At the r²SCAN molecular dynamics level, one impact of a neutral 25 eV H atom on reconstructed amorphous Al2O3 with F (normal-incidence trajectory, lateral offset 1.32 Å from F (0.7 Å above top) and 1.45 Å from Al (0.5 Å below top), T = 0 K) (remark: one trajectory, not a mean; a learned potential made the glass) shows a residual kinetic energy of the retained atoms when the run ends at 82 fs of 1.43 eV, a final ΔE_pot (t = 82 fs) of 1.66 eV and a time-integrated power lost through damping to the surrounding solid at the end of the 82 fs trajectory of 0.11 eV.